Q: What does GGA-PBEsol give for Li3MgAl4 [P-4m2]?
A: The near-Fermi-level density of states (DOS, window half-width ≈ 0.2 eV) is 0.382 states/eV per atom.

Q: What does GGA-PBEsol give for Lu2Mo2C3 [C2/m] (under biaxial strain of -1.5% in the (001) plane)?
A: The near-Fermi-level density of states (DOS, window half-width ≈ 0.2 eV) is 0.283 states/eV per atom, the E_strained − E_unstrained is 7.632 meV/atom and the average of the two in-plane principal stresses (tension taken as positive) is -5.977 GPa.

Task: estimate the r²SCAN result for KAgCl3 [R-3c] (under biaxial strain of -1.6% in the (0001) plane).
Answer: near-Fermi-level density of states (DOS, window half-width ≈ 0.2 eV) 0.258 states/eV per atom, E_strained − E_unstrained 2.331 meV/atom and average of the two in-plane principal stresses (tension taken as positive) -0.854 GPa

Q: What does rSCAN give for TaVNi6 [Pmm2]?
A: The near-Fermi-level density of states (DOS, window half-width ≈ 0.2 eV) is 0.725 states/eV per atom.

Task: estimate the r²SCAN result for NiCuSn [Imma] (pressurized to 4.5 GPa).
Answer: near-Fermi-level density of states (DOS, window half-width ≈ 0.2 eV) 0.514 states/eV per atom

Task: estimate the HSE result for Fe6Al2PN [C2/m].
Answer: near-Fermi-level density of states (DOS, window half-width ≈ 0.2 eV) 0.285 states/eV per atom, spin polarization around the Fermi energy -22.40 % and maximum spin magnetic moment on a single atom 3.274 Bohr magnetons

Task: estimate the SCAN result for TaMo2Se2Te4 [P3m1].
Answer: near-Fermi-level density of states (DOS, window half-width ≈ 0.2 eV) 0.456 states/eV per atom

Task: estimate the AM05 result for Ni3Co2 [Cmmm] (lattice parameters set to Rh3Co2 values).
Answer: near-Fermi-level density of states (DOS, window half-width ≈ 0.2 eV) 1.529 states/eV per atom, spin polarization around the Fermi energy -77.69 % and maximum spin magnetic moment on a single atom 1.811 Bohr magnetons

Task: estimate the r2SCAN+rVV10 result for Sc2InSe [R3m] (lattice parameters set to Sc2InS values).
Answer: near-Fermi-level density of states (DOS, window half-width ≈ 0.2 eV) 0.574 states/eV per atom and ⟨vF⟩ 3.707 10⁵ m/s

Q: What does GGA-PBEsol give for ordered W0.5Mo0.5IrCo2 [Amm2]?
A: The near-Fermi-level density of states (DOS, window half-width ≈ 0.2 eV) is 0.791 states/eV per atom, the spin polarization around the Fermi energy is 6.25 % and the maximum spin magnetic moment on a single atom is 0.489 Bohr magnetons.

Q: What does HSE give for FePt2Ni4 [C2/m]?
A: The near-Fermi-level density of states (DOS, window half-width ≈ 0.2 eV) is 0.353 states/eV per atom, the spin polarization around the Fermi energy is -36.94 % and the maximum spin magnetic moment on a single atom is 3.431 Bohr magnetons.

Q: What does vdW-DF2 give for Ir2Ni [P-3m1]?
A: The near-Fermi-level density of states (DOS, window half-width ≈ 0.2 eV) is 1.287 states/eV per atom and the ⟨vF⟩ is 4.018 10⁵ m/s.